DFT results

Crystal	Case	Theory	Remark	Result
amorphous HfO2 surface at a coverage of 6.7 OH per nm²	C atom (in C6H16HfN2; bonded to 3 H and N; one of 2 alike) of the adsorbed product of the step O-H* + O-Hf(NEtMe)3* → (O)2Hf(NEtMe)2* + HNEtMe (earlier: Hf(NEtMe)4 binds at O-H and loses NEtMe as HNEtMe), coverage 0.84 per nm²	r²SCAN ΔSCF on r²SCAN+rVV10 geometries	its lab check passed, but had no case like this; one small patch, and a learned potential made the glass; the product may have lower forms	C 1s core-level binding energy (CLBE, from the surface's pre-adsorption vacuum level, aligned to one measured peak) 289.86 eV
clean β-Si3N4(0001) slab	C atom (bonded to 3 H and C; 2.3 Å above the adsorbate-free surface's top heavy atom) of intact adsorbed SiH2(NHtBu)2, coverage 0.67 per nm²	HSE06 ΔSCF on r²SCAN+rVV10 geometries	its lab check passed, but had no case like this; the surface is metastable, as it has a lower form; partly dissociated, with a bond stretched by over 18%; at best metastable, as a reacted form is lower	C 1s core-level binding energy (CLBE, from the surface's pre-adsorption vacuum level, aligned to one measured peak) 289.65 eV
Si0.5Ge0.5(100)-(2×1), with one Cl on each dimer atom	C atom (in CH3AlCl; bonded to 3 H and Al) of reacted AlMe2Cl (split into CH3AlCl2 (with Cl from the slab, on Cl) and CH3 (on Si)), coverage 0.82 per nm²	HSE06 ΔSCF on r²SCAN+rVV10 geometries	its lab check passed, but had no case like this; one random arrangement of the alloy; other products may be lower	C 1s core-level binding energy (CLBE, from the surface's pre-adsorption vacuum level, aligned to one measured peak) 288.70 eV
clean (10-10) surface of AlN	C atom (bonded to O and 2 C, and to N of the surface) of intact adsorbed hexafluoroacetylacetone (enol), coverage 1.08 per nm²	HSE06 ΔSCF on r²SCAN+rVV10 geometries	its lab check passed, but had no case like this; at best metastable, as a reacted form is lower	C 1s core-level binding energy (CLBE, from the surface's pre-adsorption vacuum level, aligned to one measured peak) 293.44 eV
ZnO(10-10) (wurtzite, clean surface)	C atom (in C5H7O2; bonded to O and 2 C; one of 2 alike) of reacted acetylacetone (enol) (split into C5H7O2 (on Zn) and H (on O)), coverage 0.75 per nm²	PBEsol ΔSCF on r²SCAN+rVV10 geometries	other products may be lower; less sure, as electrons probably drifted into a level that the hole pulls down	C 1s core-level binding energy (CLBE, from the surface's pre-adsorption vacuum level, aligned to one measured peak) 291.89 eV
a-Si2N2O with 1.7 NH2/nm², 3.4 OH/nm² and 3.4 NH/nm²	C atom (bonded to H, O and C, and to N of the surface) of intact adsorbed MeCHO, coverage 0.85 per nm²	HSE06 ΔSCF on r²SCAN+rVV10 geometries	its lab check passed, but had no case like this; one small patch, and a learned potential made the glass; the surface is metastable, as it has a lower form; at best metastable, as a reacted form is lower	C 1s core-level binding energy (CLBE, from the surface's pre-adsorption vacuum level, aligned to one measured peak) 292.78 eV
bare diamond(100), with symmetric dimers (2×1)	C atom (bonded to H and 2 C, and to C of the surface) of intact adsorbed acetylacetone (enol), coverage 0.99 per nm²	PBEsol ΔSCF on r²SCAN+rVV10 geometries	at best metastable, as a reacted form is lower	C 1s core-level binding energy (CLBE, from the surface's pre-adsorption vacuum level, aligned to one measured peak) 290.35 eV; C 1s chemical shift referenced to the substrate's own C 1s line -0.71 eV
amorphous Al2O3 with 7.2 OH per nm²	C atom (in C16H41HfN4; bonded to 3 H and C; one of 8 alike) of reacted Hf(NEt2)4 (turned into C16H41HfN4 (with H from the slab, on O)), coverage 0.45 per nm²	HSE06 ΔSCF on r²SCAN+rVV10 geometries	its lab check passed, but had no case like this; one small patch, and a learned potential made the glass; the surface is metastable, as it has a lower form; other products may be lower	C 1s core-level binding energy (CLBE, from the surface's pre-adsorption vacuum level, aligned to one measured peak) 289.87 eV
α-cristobalite SiO2(101) with 4.9 single silanols per nm²	C atom (bonded to 3 H and Al; one of 4 alike) of intact adsorbed [AlMe2Cl]2, coverage 0.61 per nm²	PBEsol ΔSCF on r²SCAN+rVV10 geometries	its lab check passed, but had no case like this; partly dissociated, with a bond stretched by over 18%	C 1s core-level binding energy (CLBE, from the surface's pre-adsorption vacuum level, aligned to one measured peak) 288.91 eV
hydroxylated hexagonal La2O3(0001), with 10.0 OH per nm²	C atom (in C4H10AlO; bonded to 3 H and C; one of 2 alike) of the adsorbed product of the step O-H* + AlMe2(OiPr) → O-AlMe(OiPr)* + CH4, coverage 0.83 per nm²	PBEsol ΔSCF on r²SCAN+rVV10 geometries	its lab check passed, but had no case like this; one of several forms of this termination; the surface is metastable, as it has a lower form; the product may have lower forms; a little less sure, as it converged slowly	C 1s core-level binding energy (CLBE, from the surface's pre-adsorption vacuum level, aligned to one measured peak) 288.96 eV
bare Ir(111) surface	C atom (bonded to 3 H and N) of intact adsorbed HNEtMe, coverage 0.98 per nm²	r²SCAN ΔSCF on r²SCAN+rVV10 geometries	its lab check passed, but had no case like this	binding energy of the C 1s photoemission line (zero at the Fermi level, calibrated using one measured line) 285.38 eV
amorphous InGaZnO4 surface at a coverage of 6.9 OH per nm²	C atom (in C8H19N2Ta; bonded to 2 H, N and C; one of 2 alike) of the adsorbed product of the step O-H* + O-Ta(NtBu)(NEt2)2* → (O)2Ta(NtBu)(NEt2)* + HNEt2 (earlier: Ta(NtBu)(NEt2)3 binds at O-H and loses NEt2 as HNEt2), coverage 0.86 per nm²	r²SCAN ΔSCF on r²SCAN+rVV10 geometries	its lab check passed, but had no case like this; one small patch, and a learned potential made the glass; the surface is metastable, as it has a lower form; the product may have lower forms	C 1s core-level binding energy (CLBE, from the surface's pre-adsorption vacuum level, aligned to one measured peak) 289.84 eV
unpassivated germanium (100) in the p(2×2) tilted-dimer structure	C atom (in C2H6Al; bonded to 3 H and Al; one of 2 alike) of the adsorbed product of the step AlMe3 → AlMe2* + Me*, coverage 0.78 per nm²	HSE06 ΔSCF on r²SCAN+rVV10 geometries	its lab check passed, but had no case like this; the product may have lower forms	C 1s core-level binding energy (CLBE, from the surface's pre-adsorption vacuum level, aligned to one measured peak) 287.74 eV
hydroxylated β-Ga2O3(010) surface with 5.8 terminal and 5.8 bridging OH groups per nm²	C atom (in C4H10Ga; bonded to 3 H and C; C-C 1.53 Å) of the adsorbed product of the step O-H* + GaEt3 → O-GaEt2* + C2H6, coverage 0.73 per nm²	PBEsol ΔSCF on r²SCAN+rVV10 geometries	its lab check passed, but had no case like this; the product may have lower forms	C 1s core-level binding energy (CLBE, from the surface's pre-adsorption vacuum level, aligned to one measured peak) 289.82 eV
unpassivated silicon (100) in the p(2×2) tilted-dimer structure	C atom (bonded to 2 H, N and C; C-N 1.46 Å, C-C 1.53 Å; one of 2 alike) of intact adsorbed Zr(NEtMe)4, coverage 0.42 per nm²	HSE06 ΔSCF on r²SCAN+rVV10 geometries	its lab check passed, but had no case like this; partly dissociated, with a bond stretched by over 18%	C 1s core-level binding energy (CLBE, from the surface's pre-adsorption vacuum level, aligned to one measured peak) 290.59 eV
hydroxyl-covered anatase TiO2(001) with a terminal OH density of 4.7 × 10¹⁴ cm⁻²	C atom (in C4H13N2Si; bonded to 3 H and N; 4.1 Å above the adsorbate-free surface's top heavy atom; one of 3 alike) of the adsorbed product of the step O-H* + SiH(NMe2)3 → O-SiH(NMe2)2* + HNMe2, coverage 0.78 per nm²	HSE06 ΔSCF on r²SCAN+rVV10 geometries	its lab check passed, but had no case like this; the real surface's full reconstruction is left out; the product may have lower forms	C 1s core-level binding energy (CLBE, from the surface's pre-adsorption vacuum level, aligned to one measured peak) 291.46 eV
hydroxylated m-ZrO2(-111) at a bridging OH coverage of 4.5 nm⁻²	C atom (bonded to 3 H and C; one of 2 alike) of intact adsorbed acetone, coverage 0.75 per nm²	PBEsol ΔSCF on r²SCAN+rVV10 geometries	its lab check passed, but had no case like this; a bond of the surface opens	C 1s core-level binding energy (CLBE, from the surface's pre-adsorption vacuum level, aligned to one measured peak) 289.60 eV
bare Co(0001) surface	C atom (bonded to N and 2 C, and to Co of the surface) of intact adsorbed benzotriazole, coverage 1.19 per nm²	PBEsol ΔSCF on r²SCAN+rVV10 geometries	its lab check passed, but had no case like this	binding energy of the C 1s photoemission line (zero at the Fermi level, calibrated using one measured line) 285.50 eV
clean (111) surface of Cu2O	C atom (in CH3; bonded to 3 H, and to O of the surface) of reacted AlMe2(OiPr) (split into C4H10AlO (on Cu and O) and CH3 (on O)), coverage 0.81 per nm²	r²SCAN ΔSCF on r²SCAN+rVV10 geometries	its lab check passed, but had no case like this; another termination may be more stable; the surface is metastable, as it has a lower form; includes a rearrangement of the slab; other products may be lower; less sure, as electrons probably drifted into a level that the hole pulls down	C 1s core-level binding energy (CLBE, from the surface's pre-adsorption vacuum level, aligned to one measured peak) 291.41 eV
O/TiN(111) (1 ML in bulk-continuation N sites, 1/3 of the O present as OH)	C atom (in a molecule with no bond to the surface; bonded to 3 H and O) of intact adsorbed MeOH, coverage 1.08 per nm²	PBEsol ΔSCF on r²SCAN+rVV10 geometries	its lab check passed, but had no case like this; an idealized termination; the hole is probably overscreened in this small cell; a charge-transfer final state, so the main line may lie higher	binding energy of the C 1s photoemission line (zero at the Fermi level, calibrated using one measured line) 287.28 eV
Ru(0001)-(1×1)-H with H in all fcc hollows	C atom (in a molecule with no bond to the surface; bonded to 2 H and 2 C; one of 2 alike) of intact adsorbed Ru(EtCp)2, coverage 0.99 per nm²	RPBE ΔSCF on r²SCAN+rVV10 geometries	its lab check passed, but had no case like this	binding energy of the C 1s photoemission line (zero at the Fermi level, calibrated using one measured line) 284.50 eV
bare Cu(111) surface	C atom (bonded to O and 3 C; one of 4 alike) of intact adsorbed Hf(OtBu)4, coverage 0.67 per nm²	PBEsol ΔSCF on r²SCAN+rVV10 geometries	its lab check passed, but had no case like this; a charge-transfer final state, so the main line may lie higher	binding energy of the C 1s photoemission line (zero at the Fermi level, calibrated using one measured line) 286.72 eV
bare Al(111) surface	C atom (bonded to 3 F and C; one of 2 alike) of intact adsorbed hexafluoroacetylacetone (enol), coverage 0.91 per nm²	r²SCAN ΔSCF on r²SCAN+rVV10 geometries	its lab check passed, but had no case like this	binding energy of the C 1s photoemission line (zero at the Fermi level, calibrated using one measured line) 292.11 eV
clean (100) surface of MgO	C atom (in C4F5; bonded to 2 C and F; C-C 1.37 to 1.40 Å, C-F 1.42 Å) of reacted hexafluorobutadiene (split into C4F5 (on Mg and O) and F (on Mg)), coverage 0.71 per nm²	r²SCAN ΔSCF on r²SCAN+rVV10 geometries	its lab check passed, but had no case like this; other products may be lower	C 1s core-level binding energy (CLBE, from the surface's pre-adsorption vacuum level, aligned to one measured peak) 290.93 eV